Computed values

According to DFT (r2SCAN), a Si vacancy (V_Si) in α-quartz SiO2 (space group P3221) (total magnetic moment 0 μB for q = -2 and 1 μB for q = -3) (remark: a lower electronic state was found; an unsure charge correction; one vibration describes it poorly; such barriers missed their lab check, and real ones can be far lower) has a height of the crossing point above the initial-state minimum in the configuration coordinate diagram, electron capture at q = -2 of 0.20 eV.

According to DFT (r2SCAN), the Sn–vacancy complex (Sn_Ga–V_O) in InGaZnO4 (space group P2/m) (cation-ordered structure, O site coordinated by 2 Ga + 2 Zn (mean distance 1.99 Å), total magnetic moment 1 μB for q = +2 and 0 μB for q = +1) (remark: one charge is never the lowest (negative U); the pair isn't bound at some charges; such barriers missed their lab check, and real ones can be far lower) has a height of the crossing point above the initial-state minimum in the configuration coordinate diagram, electron capture at q = +2 of 0.17 eV and a classical hole trapping barrier from configuration-coordinate potential energy curves, defect charge +1 before capture of 0.15 eV.

At the DD-r²SCAN level, the Au–F complex (Au_Si–F_i) in Si (total magnetic moment 2 μB for q = 0 and 1 μB for q = -1) (remark: it has rearranged away from the named sites; the spin is unsure; one vibration describes it poorly; such barriers missed their lab check, and real ones can be far lower) shows a height of the crossing point above the initial-state minimum in the configuration coordinate diagram, electron capture at q = 0 of 0.07 eV, a ΔEb for e⁻ capture (Marcus), initial charge state 0 of 0.01 eV and a Marcus hole-capture barrier, q = -1 of 0.54 eV.

According to DFT (r2SCAN), the P–H complex (P_Si–H_i) in β-Si3N4 (total magnetic moment 0 μB for q = 0 and 1 μB for q = -1) (remark: it has rearranged away from the named sites; one charge is never the lowest (negative U); from an extrapolated curve; such barriers missed their lab check, and real ones can be far lower) has a height of the crossing point above the initial-state minimum in the configuration coordinate diagram, electron capture at q = 0 of 0.05 eV, a ΔEb for e⁻ capture (Marcus), initial charge state 0 of 0.05 eV and a Marcus hole-capture barrier, q = -1 of 0.52 eV.

According to DFT (r2SCAN), a substitutional Ru impurity at the Hf site (Ru_Hf) in baddeleyite-type HfO2 (total magnetic moment 1 μB for q = -3 and 0 μB for q = -4, metastable configuration at q = -3) (remark: one charge is never the lowest (negative U); the carrier changes its orbital on the way; one vibration describes it poorly; such barriers missed their lab check, and real ones can be far lower) has a height of the crossing point above the initial-state minimum in the configuration coordinate diagram, electron capture at q = -3 of 0.30 eV and a ΔEb for e⁻ capture (Marcus), initial charge state -3 of 0.11 eV.

According to hybrid DFT (HSE06), a substitutional Cd impurity at the Si site (Cd_Si) in 4H-SiC (hexagonal Si site, spin moment 2 μB in charge state 0 and 1 μB in charge state -1) (remark: the carrier changes its orbital on the way; from an extrapolated curve; such barriers missed their lab check, and real ones can be far lower) has a classical hole trapping barrier from configuration-coordinate potential energy curves, defect charge -1 before capture of 0.43 eV.

At the HISS level, a substitutional Sb impurity at the N site (Sb_N) in GaN (total magnetic moment 1 μB for q = +3 and 2 μB for q = +2) (remark: the spin is unsure; a lower electronic state was found; one vibration describes it poorly; such barriers missed their lab check, and real ones can be far lower) shows a height of the crossing point above the initial-state minimum in the configuration coordinate diagram, electron capture at q = +3 of 0.91 eV and a classical hole trapping barrier from configuration-coordinate potential energy curves, defect charge +2 before capture of 0.17 eV.

At the HISS level, Ta at a substitutional site (Ta_Ge) in Ge (total magnetic moment 1 μB for q = 0 and 2 μB for q = -1) (remark: such barriers missed their lab check, and real ones can be far lower) shows a height of the crossing point above the initial-state minimum in the configuration coordinate diagram, electron capture at q = 0 of 2.35 eV, a ΔEb for e⁻ capture (Marcus), initial charge state 0 of 2.31 eV and a Marcus hole-capture barrier, q = -1 of 1.57 eV.